In3AlP4 (space group P3m1) by DFT-HSE06 -> volume 24.3 Å³ per atom
D0a NbNi$_{3}$, under biaxial strain of +0.8% in the (010) plane by LDA (VWN) -> density of states within about 0.2 eV of the Fermi level 0.651 states/eV per atom
As2 Hf1 Pd1 Sr1 (space group I$\bar{4}$m2, #119) by DFT-PBEsol -> density of states within about 0.2 eV of the Fermi level 0.113 states/eV per atom, shear modulus (Hill average) 20.62 GPa, Young's modulus (Hill average) 56.17 GPa, elastic constant C11 111.8 GPa, elastic constant C12 70.37 GPa, elastic constant C13 45.62 GPa
K1 Li1 O1 (space group I4/mmm, #139) by DFT-PBEsol (remark: doubtful) -> hole mass (harmonic mean over directions) 3.675 m_e
La4Cd3Ga (space group R-3m) by PET-OMAD-S (machine-learned potential) -> formation energy -0.42 eV per atom
As1 F6 Fe1 (space group R$\bar{3}$, #148) by MACE-MPA-0 (machine-learned potential) (remark: not the ground state; doubtful: it relaxed to a cell whose proportions differ from the given one's by over 8%) -> bulk modulus 75 GPa
Ni1 Pd1 Pt8 (space group P4/m, #83), under biaxial strain of -0.8% in the (001) plane by DFT-r2SCAN -> calculated band gap 0.00 eV
B1 Cu1 Ti1 (space group P$\bar{3}$m1, #164), at the lattice parameters of TiAuB by DFT-r2SCAN -> resistivity times mean free path, ρλ (along c) 22.09 10⁻¹⁶ Ω m²
Al4PAs3 (space group P-4m2), +3% biaxial strain in the (001) plane by DFT-HSE06 -> calculated smallest direct gap 1.830 eV
AlInTe2 (space group I222) by HISS -> hole mass (harmonic mean over directions) 0.294 m_e
Cd2 Cs1 P2 Rb1 (space group P$\bar{3}$m1, #164), at the lattice parameters of CsKCd$_{2}$P$_{2}$ by DFT-r2SCAN -> calculated smallest direct gap 0.772 eV
Ba1 Ca1 In1 Zn1 (space group F$\bar{4}$3m, #216) by DFT-PBEsol -> lowest optical phonon at the zone centre (negative if imaginary) 63.38 cm⁻¹, electron-phonon coupling constant λ 0.921, electrons' mean free path at 300 K 3.059 nm
Be1 Te2 Zn1 (space group P3m1, #156) by PET-OMat-S (machine-learned potential) -> formation energy -0.39 eV per atom
VPtAl2 (space group P4/mmm) by HISS -> volume 13.9 Å³ per atom
Pt1 Si2 (space group Pnnm, #58) by MACE-MPA-0 (machine-learned potential) -> formation energy -0.48 eV per atom
InAlPSb (space group Pmc21) by DFT-r2SCAN -> calculated band gap 0.84 eV
Au2 F8 Li1 Na1 (space group C2/m, #12), under biaxial strain of +3.6% in the (001) plane by SevenNet-0 (machine-learned potential) -> lowest optical phonon at the zone centre (negative if imaginary) -110.9 cm⁻¹
SiGe13 (space group I-4m2) by DFT-PBEsol -> elastic constant C44 60.74 GPa, Poisson's ratio (Hill average) 0.210, Vickers hardness (empirical estimate) 7.498 GPa, longitudinal speed of sound in a polycrystal 5.149 km/s, transverse speed of sound in a polycrystal 3.120 km/s, elastic Debye temperature 363.1 K
Heusler MnFe$_{2}$Si by PBEsol+DMFT -> largest lasting moment of a d shell in the paramagnet 2.700 μB, largest instantaneous moment of a d shell 3.038 μB
La2LuAlO6 (space group R-3) by DFT-r2SCAN (remark: doubtful: two programs disagree under PBEsol) -> calculated band gap 4.67 eV
Cu2 Mg1 Zn1 (space group Fm$\bar{3}$m, #225) by PET-OMAD-S (machine-learned potential) (remark: without LO-TO splitting) -> highest zone-center phonon frequency 289 cm⁻¹
Ge1 Si5 Ta1 Ti2 (space group C2, #5) by DFT-r2SCAN -> formation energy -0.47 eV per atom
K3GeSe3 (space group C2/m), -3.6% biaxial strain in the (010) plane, other dimensions held by DFT-r2SCAN -> calculated smallest direct gap 2.452 eV
SnB2TiS6 (space group R-3), +1% biaxial strain in the (0001) plane, other dimensions held by DFT-PBEsol -> calculated band gap 0.22 eV